| crystal | symmetry | theory | result |
|---|---|---|---|
| GaAl2B2As5 | No. 160 | DFT-HSE06 | ΔHf -0.19 eV per atom |
| Na4ZnAsP | No. 160 | DFT-r2SCAN | computed band gap Eg 1.17 eV |
| Cs3KLi4O4 | No. 1 | DFT-r2SCAN | ΔHf -1.43 eV per atom |
| Ca2InO3F | No. 129 | DFT-PBEsol | ΔHf -2.54 eV per atom |